{"compound": "wurtzite ZnS", "space_group": "P63mc", "system": "(10-10) surface, 6.6 Å film", "method": "PBE0@PBE", "ionization energy [eV]": 7.18, "measured": "ZnS (phase not stated): ionisation energy = 7.5 eV"}